DFT results

* a-Al₂O₃ with an OH site density of 7.2 sites/nm², reaction O-H* + Ru(EtCp)2 → O-Ru(EtCp)* + EtCpH (Ru(EtCp)2 = bis(ethylcyclopentadienyl)ruthenium) at a full inhibitor layer of bis(dimethylamino)dimethylsilane (bound by SiMe2(NMe2)2 + H* → SiC4H12N* + C2H7N; 1.8 per nm²), surface cell area 1.11 nm², p = 10 Pa: transition-state theory on ωB97M-V//r2SCAN+rVV10 (remark: not checked against measurements; one patch of a glass that a learned potential made; the slab has a lower form; with estimated vibrations) Arrhenius parameter Ea for the rate constant from the adsorbed state at 250 °C 3.67 eV, log10 of the rate constant from the adsorbed state in s⁻¹ at 250 °C -23.5, lg(k_rev/s⁻¹), T = 250 °C 9.5, log10 of the reaction probability per impingement at T = 250 °C -35.0
* amorphous Si₃N₄ with 4.3 NH₂ and 4.3 NH per 100 Å² of surface, reaction C6H5S* + H2O → PhSH + OH* at a full inhibitor layer of benzenethiol (bound by PhSH + NH2* → C6H5S* + NH3; 3.4 per nm²), surface cell area 1.16 nm², p = 10 Pa: transition-state theory on HSE06-D3(BJ)//r2SCAN+rVV10 (remark: r2SCAN+rVV10 missed its lab check on layers' densities and losses; its edge-sharing tetrahedra may be unusually reactive; one patch of a glass that a learned potential made; the slab has a lower form) Arrhenius parameter Ea for the rate constant from the adsorbed state at 250 °C 1.28 eV, log10 of the rate constant from the adsorbed state in s⁻¹ at 250 °C 0.0, lg(k_rev/s⁻¹), T = 250 °C -3.6, Arrhenius-form activation energy for release of the gaseous product from the surface at 250 °C 0.58 eV, log10 of the desorption rate constant of the gaseous product in s⁻¹ at 250 °C 11.4, log10 of the reaction probability per impingement at T = 250 °C -14.2
* bare Ru(0001) slab, reaction Hf(NMe2)4 → C8H23HfN4* + H* (by C-H scission; Hf(NMe2)4 = tetrakis(dimethylamido)hafnium) at a full inhibitor layer of trimethoxy(propyl)silane (bound by Si(nPr)(OMe)3 → SiC6H15O3* + ½ H2; 1.9 per nm²), surface cell area 1.57 nm², p = 10 Pa: transition-state theory on r2SCAN+rVV10 (remark: not checked against measurements; with estimated vibrations) Arrhenius parameter Ea for the rate constant from the adsorbed state at 250 °C 1.10 eV, log10 of the prefactor of the reaction from the adsorbed state in s⁻¹ at 250 °C 8.6, log10 of the rate constant from the adsorbed state in s⁻¹ at 250 °C -1.9, lg(k_rev/s⁻¹), T = 250 °C 7.6, log10 of the reaction probability per impingement at T = 250 °C -14.5
* (1̄11) facet of monoclinic HfO₂ bearing 2.3 terminal and 2.3 bridging hydroxyl (OH) groups per square nanometer, reaction O-H* + HfCl4 → O-HfCl3* + HCl, surface cell area 1.31 nm², p = 10 Pa: transition-state theory on ωB97M-V//r2SCAN+rVV10 (remark: r2SCAN+rVV10 missed its lab check on sticking probabilities; the saddle may be that of another motion; with estimated vibrations) Arrhenius parameter Ea for the rate constant from the adsorbed state at 250 °C 0.57 eV, log10 of the rate constant from the adsorbed state in s⁻¹ at 250 °C 6.9, lg(k_rev/s⁻¹), T = 250 °C 12.9, log10 of the reaction probability per impingement at T = 250 °C 0.0
* a-SiO₂ with an OH site density of 4.1 sites/nm², reaction O-H* + acetone → O-(acetone·H)*, surface cell area 1.45 nm², p = 10 Pa: transition-state theory on optB88-vdW//r2SCAN+rVV10 (remark: r2SCAN+rVV10 missed its lab check on sticking probabilities; one patch of a glass that a learned potential made; the slab has a lower form) Arrhenius parameter Ea for the rate constant from the adsorbed state at 250 °C 1.37 eV, log10 of the rate constant from the adsorbed state in s⁻¹ at 250 °C -1.4, lg(k_rev/s⁻¹), T = 250 °C 7.4, log10(r_fwd / s⁻¹) per site at 250 °C, reverse reaction neglected -3.0
* a-TiO₂ with an OH site density of 4.1 sites/nm², reaction O-H* + HfCl4 → O-HfCl3* + HCl at a full inhibitor layer of acetylacetone (enol) (bound by Hacac + OH* → C5H7O2* + H2O; 2.0 per nm²), less one molecule per cell,, surface cell area 1.46 nm², p = 10 Pa: transition-state theory on ωB97M-V//r2SCAN+rVV10 (remark: not checked against measurements; one patch of a glass that a learned potential made; with estimated vibrations) Arrhenius parameter Ea for the rate constant from the adsorbed state at 250 °C 0.95 eV, log10 of the rate constant from the adsorbed state in s⁻¹ at 250 °C 3.9, lg(k_rev/s⁻¹), T = 250 °C 6.4, Arrhenius-form activation energy for release of the gaseous product from the surface at 250 °C 0.42 eV, log10 of the desorption rate constant of the gaseous product in s⁻¹ at 250 °C 11.7, log10 of the reaction probability per impingement at T = 250 °C 0.0
* bare W(110) slab, reaction MoOCl4 → MoOCl3* + Cl* at a full inhibitor layer of (dimethylamino)trimethylsilane (bound by SiMe3(NMe2) → SiC5H14N* + ½ H2; 2.0 per nm²), surface cell area 1.48 nm², p = 10 Pa: transition-state theory on r2SCAN+rVV10 (remark: not checked against measurements; the inhibitors move aside, over an unknown barrier; with estimated vibrations) Arrhenius parameter Ea for the rate constant from the adsorbed state at 400 °C 0.61 eV, log10 of the prefactor of the reaction from the adsorbed state in s⁻¹ at 400 °C 13.2, log10 of the rate constant from the adsorbed state in s⁻¹ at 400 °C 8.6, log10(r_fwd / s⁻¹) per site at 400 °C, reverse reaction neglected 4.1
* clean TiN (100) facet, reaction MoF6 → MoF5* + F* at a full inhibitor layer of acetic acid (bound by AcOH → C2H3O2* + ½ H2; 5.6 per nm²), surface cell area 1.78 nm², p = 10 Pa: transition-state theory on r2SCAN+rVV10 (remark: not checked against measurements; each molecule is taken to wait as the bound ion; from a constrained structure, not a true saddle; the adsorbed precursor is ionized, so this holds only at about one per cell; the inhibitors move aside, over an unknown barrier; the top may be a constrained point on the way into the layer; with estimated vibrations) Arrhenius parameter Ea for the rate constant from the adsorbed state at 400 °C 1.25 eV, log10 of the prefactor of the reaction from the adsorbed state in s⁻¹ at 400 °C 11.8, log10 of the rate constant from the adsorbed state in s⁻¹ at 400 °C 2.4, log10(r_fwd / s⁻¹) per site at 400 °C, reverse reaction neglected 2.3
* amorphous Ta₂O₅ surface with 4.7 OH groups per nm² after Ru(tmm)(CO)₃ reacts with O-H* to form O-Ru(CO)₃(tmm·H)*, reaction Ru(CO)3(tmm·H)* + H2 → RuH(CO)3(tmm·H)* + H* (with that H on an atom that held the fragment, and then RuC7H8O3 leaves to the gas), surface cell area 1.27 nm², p = 10 Pa: transition-state theory on HSE06-D3(BJ)//r2SCAN+rVV10 (remark: not checked against measurements; one patch of a glass that a learned potential made; the slab has a lower form) Arrhenius parameter Ea for the rate constant from the adsorbed state at 250 °C 1.08 eV, log10 of the rate constant from the adsorbed state in s⁻¹ at 250 °C 0.9, lg(k_rev/s⁻¹), T = 250 °C -2.2, Arrhenius-form activation energy for release of the gaseous product from the surface at 250 °C 1.16 eV, log10 of the desorption rate constant of the gaseous product in s⁻¹ at 250 °C 8.0, log10 of the reaction probability per impingement at T = 250 °C -9.4
* bare Cu(111) slab, reaction AlMe3 → AlMe2* + Me* (AlMe3 = trimethylaluminium) at a full inhibitor layer of acetic acid (bound by AcOH → C2H3O2* + ½ H2; 6.7 per nm²), less one molecule per cell,, surface cell area 1.48 nm², p = 10 Pa: transition-state theory on rev-vdW-DF2//r2SCAN+rVV10 (remark: not checked against measurements; from a constrained structure, not a true saddle; the inhibitors move aside, over an unknown barrier; the true top may be higher; with estimated vibrations) Arrhenius parameter Ea for the rate constant from the adsorbed state at 250 °C 0.81 eV, log10 of the rate constant from the adsorbed state in s⁻¹ at 250 °C 5.3, lg(k_rev/s⁻¹), T = 250 °C -4.3, log10 of the reaction probability per impingement at T = 250 °C -4.4
* bare Mo(110), reaction toluidine → C7H8N* + H* (by C-H scission; toluidine = p-toluidine), 1.12 nm² cell, gas at 10 Pa: transition-state theory on rev-vdW-DF2//r2SCAN+rVV10 (remark: this method missed its lab check on sticking probabilities) Arrhenius parameter Ea for the rate constant from the adsorbed state at 250 °C 0.38 eV, log10 of the rate constant from the adsorbed state in s⁻¹ at 250 °C 8.9, lg(k_rev/s⁻¹), T = 250 °C 1.6, log10 of the reaction probability per impingement at T = 250 °C 0.0
* (0001) face of AlN with NH₂ on three quarters of the surface aluminum atoms and NH₃ on the remainder, after MoOCl₄ converts one N-H* site to N-MoOCl₃* with loss of HCl, reaction MoOCl3* + H2 → MoHOCl2* + HCl, surface cell area 1.00 nm², p = 10 Pa: transition-state theory on ωB97M-V//r2SCAN+rVV10 (remark: not checked against measurements; the polar slab has an unscreened field; the precursor's own reaction is doubtful; the reference surface relaxed to a lower form) Arrhenius parameter Ea for the rate constant from the adsorbed state at 250 °C 1.20 eV, log10 of the rate constant from the adsorbed state in s⁻¹ at 250 °C -1.5, lg(k_rev/s⁻¹), T = 250 °C 10.6, log10 of the reaction probability per impingement at T = 250 °C -13.7
* Cu2O(100) with 5.6 bridging OH per nm² (a model of copper's native oxide), reaction Ru(tmm)(CO)3 → Ru(tmm)(CO)2* + CO (Ru(tmm)(CO)3 = tricarbonyl(trimethylenemethane)ruthenium) at a full inhibitor layer of bis(dimethylamino)dimethylsilane (bound by SiMe2(NMe2)2 + H* → SiC4H12N* + C2H7N; 1.4 per nm²), 1.43 nm² cell, gas at 10 Pa: transition-state theory on HSE06-D3(BJ)//r2SCAN+rVV10 (remark: not checked against measurements; with estimated vibrations) Arrhenius parameter Ea for the rate constant from the adsorbed state at 250 °C 2.02 eV, log10 of the rate constant from the adsorbed state in s⁻¹ at 250 °C -7.2, lg(k_rev/s⁻¹), T = 250 °C 9.7, log10 of the reaction probability per impingement at T = 250 °C -19.0